DFT results

Calculations on the band of the Si-Ge stretch of GeH3 bonded to Si (mixed with the motion of the slab's own bonds; one mode per cell) at the reacting site after the step GeH4(g) → GeH3* + H* (at the two atoms of one dimer (bare Si and bare Si)) on clean Si(001)-(2×1) surface (2.4 nm² supercell) with r²SCAN+rVV10 (remark: not checked against measurements; the product may have lower forms) yield an infrared intensity (per cell, field normal to the surface) of 0.1 km/mol.
With GGA-PBEsol, we obtain for the band of the Si-O stretch of OH bonded to Hf and Si (one mode per cell) at the reacting site after the step O-HfCl3* + H2O2 → O-HfCl2(OOH)* + HCl (earlier: HfCl4 binds at O-H and loses Cl as HCl) on alpha-cristobalite SiO<sub>2</sub> (101) surface carrying 4.9 × 10¹⁴ single silanols/cm² (1.6 nm² supercell) (remark: not checked against measurements; the product may have lower forms; less sure, as it couples to atoms that were held; rough, from few k-points) an infrared intensity (per cell, summed over both in-plane directions) of 390 km/mol.
Calculations on the band of the antisymmetric C-H stretch of CH3 bonded to C (2 modes per cell) at the reacting site after the step N-H* + Ru(EtCp)(dmpd) → N-Ru(EtCp)* + Hdmpd (dmpd = 2,4-dimethylpentadienyl) on β-Si<sub>3</sub>N<sub>4</sub>(0001) functionalized with NH<sub>2</sub> at 6.0/nm² and NH at 6.0/nm² (1.5 nm² supercell) with GGA-PBEsol (remark: not checked against measurements; the product may have lower forms; rough, from few k-points) yield an infrared intensity (per cell, summed over both in-plane directions) of 39 km/mol.
Calculations on the band of the bend of OH bonded to Ga (the lower in wavenumber of 2 such; one mode per cell) at the reacting site before the step O-H* + AlMe3 → O-AlMe2* + CH4 on amorphous InGaZnO<sub>4</sub> with a surface OH density of 6.9 nm⁻² (1.2 nm² supercell) with GGA-PBEsol (remark: not checked against measurements; one small patch, and a learned potential made the glass; rough, from few k-points) yield an infrared intensity (per cell, summed over both in-plane directions) of 87 km/mol.